{"compound": "free-standing ZrO2 slab (parent phase: tetragonal P42/nmc, orientation: (100), cation layers: 8)", "system": "Miller indices referred to a 3.6 × 3.6 × 5.2 Å cell, 1 H2O adsorbed per 37 Å² surface cell on each side", "method": "r2SCAN+rVV10", "remark": "this method missed its lab check; it may have no barrier to the lower form; only metastable", "surface energy (mean of both faces, relative to the crystal and free H2O at 0 K) [J/m²]": 0.9}
{"compound": "free-standing (100) slab of antipolar orthorhombic (Pbca) Hf0.5Zr0.5O2 with 12 cation layers", "system": "indexing cell: 10.0 × 5.2 × 5.1 Å, cation order: alternating Hf/Zr planes, adsorbates: none", "method": "r2SCAN on r2SCAN+rVV10 geometries", "remark": "not checked against measurements", "surface energy (mean of both faces) [J/m²]": 2.0, "energy relative to the bulk monoclinic (P21/c) phase [meV per cation]": 314.7, "energy of the crystal that it was cut from relative to the bulk monoclinic (P21/c) phase [meV per cation]": 40.9, "magnitude of the difference between its faces' vacuum levels [eV]": 0.00}
{"compound": "unsupported (-111) nanosheet comprising 5 cationic layers of m-HfO2 (P21/c)", "system": "1 O replaced by 2 F apiece on each surface per 44 Å² cell", "method": "r2SCAN on r2SCAN+rVV10 geometries", "remark": "not checked against measurements", "surface energy (mean of both faces, relative to the crystal and free HF and H2O at 0 K) [J/m²]": 0.3, "energy relative to the bulk monoclinic (P21/c) phase and free HF and H2O at 0 K [meV per cation]": 94.3, "energy change from the bare film (per O replaced by 2 F, taking up HF and giving off H2O, negative if favorable) [eV]": -2.490, "magnitude of the difference between its faces' vacuum levels [eV]": 0.00}